Simulation summary

Within r2SCAN+rVV10, the reaction [C6H5N]H* + HfCl4 → [C6H5N]HfCl3* + HCl at a full inhibitor layer of aniline (bound by aniline → C6H6N* + H*; 1.4 per nm²), less one molecule per cell, on dehydrated surface of amorphous SiO2 bearing strained, exposed Si centers and 1.4 free OH groups per square nanometer (1.45 nm² supercell) (remark: an unconfirmed saddle; one patch of a glass that a learned potential made; the slab has a lower form) is found to have a reacting H···Cl separation at the transition state of 1.81 Å, a reacting Hf···N separation at the transition state of 2.28 Å, a reacting N···H separation at the transition state of 1.12 Å and a reacting Hf···Cl separation at the transition state of 3.67 Å.